RbKBa5MgFe4W2O19 (P63mc) was studied in r2SCAN, where its largest atomic moment equals 3.64 μB, its magnetisation equals 0.00 T and its lead of parallel spins over the best other order equals -449 meV per magnetic atom.